{"compound": "BeMnAlBO6", "space_group": "P21/c", "method": "hybrid DFT (HSE06)", "formation energy [eV per atom]": -2.4}
{"compound": "monoclinic FeInHf₂O₆", "space_group": "P2₁/c", "method": "r²SCAN+U", "formation energy [eV per atom]": -2.8}
{"compound": "orthorhombic RbBeNbO₄", "space_group": "Pna2₁", "method": "DFT (r2SCAN)", "density [g/cm³]": 3.67, "energy above competing phases [meV/atom]": 70, "cohesive energy [eV/atom]": 5.90}
{"compound": "Ti4Fe16AlSi11", "space_group": "I4/mmm", "method": "DFT (r2SCAN)", "shear modulus [GPa]": 166, "Young's modulus [GPa]": 410}
{"compound": "Sb2N2S3F12", "space_group": "C2", "method": "DFT (r2SCAN)", "calculated band gap [eV]": 2.7}
{"compound": "ZnBe3Mo4N8", "space_group": "Pm", "method": "DFT (PBEsol)", "volume [Å³ per atom]": 9}
{"compound": "hexagonal WTc₃C₂", "space_group": "P6̄m2", "system": "(202̄1) face", "method": "DFT (r2SCAN)", "surface energy [J/m²]": 3.3}
{"compound": "monoclinic ordered In₀.₅Ga₁.₅O₃", "space_group": "Cm", "method": "derived from G0W0@HSE06", "widening of HSE06's gap by G0W0 [eV]": 1.01}
{"compound": "triclinic In₃C₂F", "space_group": "P1̄", "method": "DFT (r2SCAN)", "density [g/cm³]": 5.56, "cohesive energy [eV/atom]": 4.48, "states at Fermi level [per eV per atom]": 0.18}
{"compound": "VSb2", "space_group": "Pnnm", "system": "no spin", "method": "DFT (r2SCAN)", "density [g/cm³]": 7.27, "cohesive energy [eV/atom]": 3.18, "states at Fermi level [per eV per atom]": 0.823}
{"compound": "orthorhombic Zn₂AlPN₄", "space_group": "Pmn2₁", "method": "r²SCAN+rVV10", "formation energy [eV per atom]": -0.9}
{"compound": "LaMnFeCrN4", "space_group": "P1", "method": "DFT (r2SCAN)", "volume [Å³ per atom]": 13}
{"compound": "rhombohedral ZrNb₂O₅", "space_group": "R3̄", "method": "r²SCAN+rVV10", "formation energy [eV per atom]": -3.0}
{"compound": "hexagonal Mn₃Cu₄Si", "space_group": "P6̄m2", "system": "(101̄0) face", "method": "DFT (r2SCAN)", "surface energy [J/m²]": 1.4}
{"compound": "monoclinic Mg₃VN₂Se₂", "space_group": "P2₁/c", "method": "r²SCAN+rVV10", "calculated band gap [eV]": 0.3}
{"compound": "NaFeSe2", "space_group": "R3", "system": "(2-1-13) surface", "method": "r²SCAN+rVV10", "remark": "perhaps lowered by a distortion", "surface energy [J/m²]": 0.4}